DFT results

Crystal; Symmetry; Case; Functional; Result
NiPt5As; Pmmm; Pb atom occupying an As lattice site, substitution level 1/4; DFT-r2SCAN; "density of states N(E) averaged over approximately EF ± 0.4 eV 0.856 states/eV per atom; M_tot per cell 0.000 μB; maximum spin magnetic moment on a single atom 1.106 μB"
Sc4AuCu2Ga; R-3m; Zn substituting for Au, 1 in 4; DFT-PBEsol; density of states N(E) averaged over approximately EF ± 0.4 eV 0.785 states/eV per atom